Simulation summary

We ran r²SCAN on tetragonal BaAg2O2 in I41/amd, no. 141 and found that its formation energy is -1.3 eV atom⁻¹. When tetragonal Ta4Mo4NiSe in P4/nmm, no. 129 is calculated with r2SCAN+rVV10, the formation energy is -0.3 eV atom⁻¹. When cubic Nb3Ni8Al5 in Pm-3m, no. 221 is calculated with GGA-PBE, the formation energy is -0.5 eV atom⁻¹. We ran r²SCAN on monoclinic manganous ferrite in Cm, no. 8 and found that its formation energy is -1.8 eV atom⁻¹. In the lab, MnFe2O4 (spinel, Fd-3m) shows a formation enthalpy of -293.5 kcal/mol (298 K, galvanic cell EMF). When NaSiH3 in P63mc is calculated with r²SCAN, the formation energy is -0.1 eV atom⁻¹. When orthorhombic RbBa5Sn2Bi in Amm2, no. 38 is calculated with r2SCAN+rVV10, the formation energy is -0.7 eV atom⁻¹. We ran r²SCAN on orthorhombic BaCoN in Cmcm, no. 63 and found that its formation energy is -0.5 eV atom⁻¹. When monoclinic Li2CoTiO4 in P2/m, no. 10 is calculated with r2SCAN+U, the formation energy is -2.4 eV atom⁻¹. We ran GGA-PBE on TbMg7 in R-3m and found that its formation energy is 0.0 eV atom⁻¹. We ran r2SCANh on hexagonal RbLiLu2O4 in P-6m2, no. 187 and found that its formation energy is -3.0 eV atom⁻¹. We ran rev-vdW-DF2 on monoclinic ScIBr2 in C2/m, no. 12 and found that its formation energy is -1.6 eV atom⁻¹. When SeO2 in Ama2 is calculated with r²SCAN, the formation energy is -0.7 eV atom⁻¹. Measurements on SeO2 (P42/mbc) find a formation enthalpy of -225.35 kJ/mol (298 K).